Computed values

missing O atom near the interface of an Al₂O₃ film on Al₀.₂₅Ga₀.₇₅N(0001), 1.1 Å into the amorphous Al2O3 from interface 2, the N face, (000-1), of Al0.25Ga0.75N against Al2O3
functional: TASK
remark: one site in one model; the glass itself may hold the carrier; the defect moves or rebonds away from this site; the same calculation in HSE06 missed its lab check
defect transition level (0/-1) above EV of Al₀.₂₅Ga₀.₇₅N: 3.61 eV

Ga dangling bond (backed by three N) with added F near the interface of SiO2 on the polar faces of Al0.25Ga0.75N, 0.5 Å into the Al0.25Ga0.75N from interface 1, the metal face, (0001), of Al0.25Ga0.75N against SiO2
functional: HSE06
remark: one site in one model; one charge is only metastable; a lower structure may be missing; the passivant doesn't stay bonded at the defect; the defect moves or rebonds away from this site; this method missed its lab check
defect transition level (0/-1) above EV of Al₀.₂₅Ga₀.₇₅N: 3.79 eV
defect transition level (-1/-2) above EV of Al₀.₂₅Ga₀.₇₅N: 4.26 eV

interstitial H near the interface of Si₃N₄ with Al₀.₂₅Ga₀.₇₅N of either polarity, 5.0 Å into the amorphous Si3N4 from interface 1, the metal face, (0001), of Al0.25Ga0.75N against Si3N4, bonded to 1 N at charge +1, bonded to 1 Si at charge -1
functional: r2SCAN
remark: one site in one model; its depth differs with its charge; the same calculation in HSE06 missed its lab check
defect transition level (+1/-1) above EV of Al₀.₂₅Ga₀.₇₅N: 2.60 eV